{"compound": "tetragonal YPd2Zn4 (100) surface", "space_group": "P42/mnm, no. 136", "system": "11.0 Å thin film", "method": "HISS", "remark": "doubtful: it includes the strain energy of another functional's geometry", "surface energy [J/m²]": 1.54}
{"compound": "tetragonal ZrNbGa", "space_group": "P4/nmm, no. 129", "system": "neutral Nb antisite on the Zr site (Nb(Zr)), cell size N_atoms = 24", "method": "PBEsol", "N(E) within ~0.4 eV of EF [states/eV per atom]": 0.765}
{"compound": "hexagonal TaZn3 (0001) surface", "space_group": "P63/mmc, no. 194", "system": "20.0 Å thin film", "method": "r2SCAN+SOC", "workfunction [eV]": 4.32}
{"compound": "ScHfCu", "system": "slab cut parallel to the (100) plane, thickness: approx. 8 Å", "method": "LDA", "workfunction [eV]": 3.72}
{"compound": "tetragonal Hf4NbN4", "space_group": "I4/m, no. 87", "system": "neutral N self-interstitial (N(i)), cell size N_atoms = 36", "method": "HSE06", "N(E) within ~0.4 eV of EF [states/eV per atom]": 0.235}
{"compound": "monoclinic HfTiN", "space_group": "C2/m, no. 12", "method": "r2SCAN", "formation energy [eV atom⁻¹]": -1.38}
{"compound": "CuAl2-type AgIn2", "system": "Hg replacing In (Hg(In)), 1-in-16 replacement", "method": "LDA", "remark": "doubtful: it includes the strain energy of another functional's geometry", "substitution energy E_sub [eV]": -0.01}
{"compound": "tetragonal ordered In0.5Ga0.25Al0.25N", "space_group": "P-42m, no. 111", "system": "neutral Ga monovacancy (V(Ga)), cell size N_atoms = 32", "method": "HSE06", "total spin moment per cell [μB]": 3, "largest local magnetic moment (spin contribution) [μB]": 0.546}
{"compound": "hexagonal Zr4InGeN2", "space_group": "P-6m2, no. 187", "system": "neutral N self-interstitial (N(i)), cell size N_atoms = 32", "method": "r2SCAN", "N(E) within ~0.4 eV of EF [states/eV per atom]": 0.399}
{"compound": "tetragonal MoIr3Al2 (110) surface", "space_group": "P4/mmm, no. 123", "system": "8.1 Å thin film", "method": "HSE06", "remark": "doubtful: it includes the strain energy of another functional's geometry", "surface energy [J/m²]": 2.80}
{"compound": "trigonal ordered GaP0.5Sb0.5", "space_group": "P3m1, no. 156", "system": "S replacing Sb (S(Sb)) (site 2 of 2), 1-in-8 replacement", "method": "r2SCAN+SOC", "remark": "doubtful", "substitution energy E_sub [eV]": -0.33}
{"compound": "rhombohedral IrPt2AgO6", "space_group": "R3, no. 146", "method": "r2SCAN", "isotropic shear modulus μ (Hill approximation) [GPa]": 36.17, "VRH Young's modulus [GPa]": 101.5, "C11 [GPa]": 287.5, "C12 [GPa]": 192.9, "C13 [GPa]": 145.1, "C33 [GPa]": 161.5}
{"compound": "orthorhombic ZrTe5", "space_group": "Cmcm, no. 63", "system": "Sc replacing Zr (Sc(Zr)), 1-in-6 replacement", "method": "r2SCAN+D3(BJ)", "lattice parameter along the a axis [Å]": 3.996, "lattice parameter b [Å]": 14.88, "lattice parameter c [Å]": 13.67, "mean dopant–neighbour distance over the 8 closest atoms [Å]": 2.991, "volumetric strain based on volume per atom [%]": 0.348}
{"compound": "SrAuBi", "space_group": "P-6m2", "system": "(11-20) surface, 7.2 Å film", "method": "PBEsol", "N(E) within ~0.2 eV of EF [states/eV per atom]": 0.385}
{"compound": "tetragonal SnCuCr4Se8", "space_group": "I-4m2, no. 119", "system": "Te replacing Se (Te(Se)) (next to 3 Cr and 1 Cu), 1-in-16 replacement", "method": "HSE06", "total spin moment per cell [μB]": 23.85, "largest local magnetic moment (spin contribution) [μB]": 3.146}
{"compound": "tetragonal ordered Cd0.5Zn0.5S", "space_group": "P-4m2, no. 115", "system": "neutral Cd monovacancy (V(Cd)), 32-atom host supercell, chemical potentials taken from the elemental phases", "method": "WC", "remark": "doubtful: it includes the strain energy of another functional's geometry", "formation enthalpy [eV]": 3.86}